crystal & space group & case & method & electron affinity (EA) [eV] \\
\hline
ordered Mg₀.₄Zn₀.₆Se₀.₈Te₀.₂ & R3m, #160 & (112̄0)-oriented surface, slab thickness = 6.2 Å & r2SCAN & 3.31 \\